DFT results

crystal, symmetry, method, remark, Ac₂NSeI–Ac₂NTeI mixing energy (C2/m endmembers as reference) [meV/atom]
monoclinic Ac₄N₂TeSeI₂, #8, mBEEF, doubtful: it includes the strain energy of another functional's geometry, 9.252